Calculated properties

At the DFT (r2SCAN) level, Sc3InO (Cmcm) shows a closest Sc–O contact distance of 2.06 Å and a closest Sc–In contact distance of 3.01 Å.
According to DFT (r2SCAN), MnRh14Ir (P4/mmm) has a shortest Rh–Rh distance of 2.68 Å, a closest Mn–Rh contact distance of 2.69 Å and a closest Rh–Ir contact distance of 2.69 Å.
At the r2SCAN+rVV10 level, CaZrI6 (C2/c) shows a closest Zr–I contact distance of 2.87 Å and a closest Ca–I contact distance of 3.08 Å.
According to DFT (r2SCAN), La2Mo2O9 (LAMOX) (P1) has a closest Mo–O contact distance of 1.75 Å and a closest La–O contact distance of 2.37 Å.
At the DFT (r2SCAN) level, V2Au3Sb4 (P6_3/mmc) shows a closest V–Sb contact distance of 2.74 Å and a shortest Au–Au distance of 2.79 Å.
At the r2SCAN+rVV10 level, Rb2PtH2 (I4/mmm) shows a closest Pt–H contact distance of 1.66 Å and a closest Rb–H contact distance of 2.88 Å.
At the DFT (r2SCAN) level, LaAgSi2 (Cmcm) shows a shortest Si–Si distance of 2.34 Å, a closest Ag–Si contact distance of 2.61 Å and a closest La–Si contact distance of 3.17 Å.
According to r2SCAN+rVV10, In7Cl9 (Pa-3) has a closest In–Cl contact distance of 2.53 Å.
According to DFT (r2SCAN), Pd4AlGe (Pmc2_1) has a closest Pd–Al contact distance of 2.48 Å and a closest Pd–Ge contact distance of 2.51 Å.
At the DFT (r2SCAN) level, Li3RaAs2 (C2/m) shows a shortest As–As distance of 2.52 Å, a closest Li–As contact distance of 2.61 Å, a shortest Li–Li distance of 2.69 Å and a closest Ra–As contact distance of 3.40 Å.
According to r2SCAN+rVV10, C12H9ClN2O (P-1) has a closest H–N contact distance of 1.02 Å, a closest C–H contact distance of 1.08 Å, a closest C–O contact distance of 1.23 Å, a closest C–N contact distance of 1.33 Å, a shortest C–C distance of 1.38 Å and a closest C–Cl contact distance of 1.74 Å.
According to r2SCAN+U+rVV10, MgVI6 (R-3m) has a closest V–I contact distance of 2.74 Å and a closest Mg–I contact distance of 2.87 Å.
At the DFT (r2SCAN) level, Sc3IrGa5 (Amm2) shows a closest Ir–Ga contact distance of 2.52 Å, a shortest Ga–Ga distance of 2.55 Å and a closest Sc–Ga contact distance of 2.81 Å.
At the r2SCAN+U level, MnVO4 (C2/m) shows a closest V–O contact distance of 1.62 Å and a closest Mn–O contact distance of 1.89 Å.
At the DFT (r2SCAN) level, Rb2Ga2Si3O10 (C2) shows a closest Si–O contact distance of 1.61 Å, a closest Ga–O contact distance of 1.82 Å and a closest Rb–O contact distance of 2.89 Å.
According to DFT (r2SCAN), HfNbRh6 (P-6m2) has a shortest Rh–Rh distance of 2.70 Å, a closest Nb–Rh contact distance of 2.74 Å and a closest Hf–Rh contact distance of 2.76 Å.